{"compound": "clean alpha-Al2O3 (1-102)", "system": "ordered monolayer of the phosphonic acid C18H39O3P (R-PO(OH)2 → RPO3H* + H*, R = octadecyl, H* on a surface anion), 4.11 × 10¹⁴ molecules/cm², 1 per cell", "method": "r2SCAN+rVV10 on rev-vdW-DF2 geometries", "remark": "this kind of calculation missed its lab check; such changes were mostly too negative", "work function change upon coating (vacuum level shift, no band bending) [eV]": -1.10}
{"compound": "clean AlN(10-10)", "system": "etch step (*F)(*NH)AlF2 → the surface without it + AlF3(g) (AlF3 leaving; once the site has reacted with 3 HF), lateral cell size: 0.93 nm²", "method": "HSE06-D3(BJ)//r2SCAN+rVV10", "remark": "not checked against measurements; it's only for a move to another site; the initial surface has a lower form", "ΔE (adsorbed products, before desorption) [eV]": -1.21}
{"compound": "HfO2 (hafnium dioxide)", "space_group": "Pca21", "system": "complex formed by aluminum at the hafnium position and nitrogen at the oxygen position, charge +1, spin 1/2, on the O site with 3 Hf at a mean 2.10 Å, about C1 symmetry, nucleus: Hf with 7 O at 2.05 to 2.27 Å, 3.06 Å from the atom with the most spin", "method": "HSE", "remark": "the electron may be partly the host's own", "Voronoi spin population of the atom [electrons]": 0.008, "N_s↑ − N_s↓ in the atom's PAW sphere [electrons]": 0.001, "p contribution to the site's PAW-sphere spin magnetisation [electrons]": 0.001, "atomic d spin population ρ_d (PAW sphere) [electrons]": 0.006}
{"compound": "Si0.5Ge0.5(100)-(2×1), each dimer atom carrying one H, after 3.3 HCl per nm² have adsorbed", "system": "in-plane supercell area: 1.23 nm2", "method": "r2SCAN+rVV10", "remark": "a rebuilt layer, which a real surface needn't reach; from a provisional projection; one random arrangement of the alloy", "mean ICOHP per Cl–Si bond, added Cl with 1 Si neighbours [eV]": -7.23}
{"compound": "gas-phase protolysis Pt(CH3)3Cp + HI → Pt(CH3)3I + CpH", "method": "transition-state theory with Eckart tunneling on ωB97M-V//ωB97X-D3(BJ)", "remark": "this method missed its lab check on rates", "decadic logarithm of the reaction rate constant in cm³ per molecule per second at 100 °C in the high-pressure limit": -25.9, "decadic logarithm of the reaction rate constant in cm³ per molecule per second at 200 °C in the high-pressure limit": -23.4, "decadic logarithm of the reaction rate constant in cm³ per molecule per second at 300 °C in the high-pressure limit": -21.8, "decadic logarithm of the reaction rate constant in cm³ per molecule per second at 400 °C in the high-pressure limit": -20.6}
{"compound": "TiSi2(131) surface step HCO(ad) → CH(ad) + O(ad) (Strukturbericht C54, Si/Ti-terminated, cell edges a < b < c)", "method": "harmonic transition-state theory on optB88-vdW//rev-vdW-DF2", "remark": "the same calculation in rev-vdW-DF2 missed its lab check on barriers", "log10 of the forward rate coefficient in s⁻¹ at 200 °C": 4.7, "log10 of the forward rate coefficient in s⁻¹ at 300 °C": 6.2, "log10 of the forward rate coefficient in s⁻¹ at 400 °C": 7.2, "log10 of the reverse rate coefficient in s⁻¹ per surface site at 300 °C, for unit coverages of the reacting species": -8.3}
{"compound": "loss of one H atom from adsorbed Ir(CH2CHCH2)3 to the Ir(111) surface, leaving Ir(CH2CHCH2)2(CH2CHCH)* and H*, at a NH precoverage of 5.6 per nm²", "system": "periodic surface cell of 1.61 square nanometres", "method": "rev-vdW-DF2", "remark": "this method missed its lab check on clean surfaces' barriers; the layer has a lower arrangement that the search missed; the search may have missed a lower arrangement of the layer", "activation energy from the adsorbed reactant [eV]": 0.78, "E_TS relative to the gas-phase reactant [eV]": 0.00}
{"compound": "ferroelectric o-phase (Pca21) Hf0.5Zr0.5O2 (001) layer between two grounded Mo (110) contacts", "system": "8 cation planes thick, ordered alloy, bcc Mo strained to fit the film, abrupt single-domain model, polarization counted from cubic fluorite, with Sr in place of all the outermost cations and 1 O removed for each outermost cation at its top interface", "method": "LDA on r2SCAN+rVV10 geometries", "remark": "not checked against measurements", "ΔΦ_Bn (mean of top and bottom interfaces, up minus down polarization) [eV]": 0.35, "E_up − E_down per unit area [J m⁻²]": -0.19}
{"compound": "CH2C(CH2)NCH* → CH2C(CH2)N* + CH* on the Ni/Si-terminated NiSi(010) surface (b < a < c)", "method": "RPBE//rev-vdW-DF2", "remark": "not checked against measurements", "Δ_rE for separately adsorbed species [eV]": -0.62}
{"compound": "adsorbed AlF on the (100) surface of rhodium", "system": "periodic surface cell of 1.16 square nanometres", "method": "RPBE//rev-vdW-DF2", "remark": "not checked against measurements", "average E_ads at 0.9 adsorbates/nm², negative for exothermic adsorption [eV]": -3.22, "average E_ads at 3.4 adsorbates/nm², negative for exothermic adsorption [eV]": -3.38, "average E_ads at 6.9 adsorbates/nm², negative for exothermic adsorption [eV]": -3.37, "average E_ads at 8.6 adsorbates/nm², negative for exothermic adsorption [eV]": -3.35, "average E_ads at 10.3 adsorbates/nm², negative for exothermic adsorption [eV]": -3.31, "average E_ads at 11.2 adsorbates/nm², negative for exothermic adsorption [eV]": -3.23}
{"compound": "Ge(001)-(2×1):H", "system": "reaction SiH4(g) + H* → SiH3* + H2(g) (exchange with a surface group; the molecule's Si atom gives one of its own H atoms to the leaving group, and takes the surface's) at a surface Sn atom next to Ge, 2.56 nm² simulation cell", "method": "rev-vdW-DF2//r2SCAN+rVV10", "remark": "not checked against measurements; a lower path may exist", "barrier height referenced to the adsorbed state [eV]": 2.28, "apparent activation energy (TS relative to the separated reactants) [eV]": 2.08, "E_a,rev (from adsorbed products) [eV]": 2.50, "overall activation energy, largest rise from any state to a later one, with desorption included [eV]": 2.28}
{"compound": "α-quartz SiO2", "space_group": "P3221", "system": "Hf on Si's site next to interstitial O, charge +2, spin 1, about C1 symmetry, nucleus: O with 2 Si at 1.62 Å, 2.78 Å from the atom with the most spin", "method": "HSE", "¹⁷O isotropic hyperfine coupling constant [MHz]": -3.25, "¹⁷O anisotropic HFCC A_aniso (A∥ = A_iso + 2A_aniso) [MHz]": -1.43, "eQV_zz/h at the ¹⁷O nucleus [MHz]": -5.26, "η_EFG": 0.32, "Voronoi spin population of the atom [electrons]": 0.013, "N_s↑ − N_s↓ in the atom's PAW sphere [electrons]": 0.001}
{"compound": "ordered Hf0.5Zr0.5O2", "space_group": "Pc", "system": "complex formed by magnesium at the hafnium position and tungsten at the hafnium position, polar orthorhombic phase, Hf and Zr in alternate (001) planes, charge +1, spin 1/2, about C1 symmetry, nucleus: W with 7 O at 1.77 to 2.27 Å, part of the defect, 3.77 Å from the atom with the most spin", "method": "HSE", "remark": "transition-metal guests' couplings missed their lab check; the isotropic part lacks core polarization; in a test radical the isotropic part was over 25% off the all-electron value", "dipolar hyperfine constant T(¹⁸³W) (A∥ = A_iso + 2T) [MHz]": -0.11}
{"compound": "aqueous [Ru(HSO4)(H2O)5]⁺ ion", "system": "octahedral, singlet, ligand bound by 1 sulfuryl O, protonated at sulfuryl O; ligand, in any protonation state: sulfate", "method": "ωB97M-V/SMD//B3LYP-D4 with no outer waters", "net atomic charge of ruthenium from intrinsic atomic orbitals [e]": 0.93, "intrinsic atomic orbital charge on the hydrogen sulfate ligand [e]": -0.81, "mean IAO partial charge on the H₂O ligands [e]": 0.18, "maximum hydrogen IAO charge [e]": 0.446}
{"compound": "zircon-type hafnium orthosilicate", "system": "complex formed by fluorine at the oxygen position and yttrium at the hafnium position, charge +1, spin 1/2, about Cs symmetry, nucleus: O with 1 Si at 1.60 Å and 2 Hf at 2.14 to 2.30 Å, 2.66 Å from the atom with the most spin, mean of 2 alike", "method": "HSE", "¹⁷O HFC principal value A_ii (lowest in magnitude) [MHz]": 6.96, "intermediate-magnitude principal value of the ¹⁷O hyperfine tensor [MHz]": 7.19, "¹⁷O principal hyperfine coupling constant (largest in magnitude) [MHz]": -24.4, "core-polarization contribution to the ¹⁷O isotropic hyperfine coupling constant [MHz]": 8.66}
{"compound": "β-Si3N4(0001) with 6.0 NH2 and 6.0 NH per nm²", "system": "Si atom (in Cl4H3N2Si2; bonded to N, Cl and Si, and to N of the surface) of the adsorbed product of the step N-Si(SiCl3)Cl2* + N2H4 → N-Si(SiCl3)Cl(NHNH2)* + HCl (earlier: Si2Cl6 binds at N-H and loses Cl as HCl; SiCl3 = trichlorosilyl), coverage 0.67 per nm²", "method": "r2SCAN on r2SCAN+rVV10 geometries", "remark": "the product may have lower forms", "Bader effective charge of silicon in the ground state [e]": 2.72, "Q_Bader of Si (final state, incl. core-hole charge) [e]": 1.81, "ΔN_Bader of the adsorbate (core-hole state minus ground state, overestimates charge transfer)": 0.34}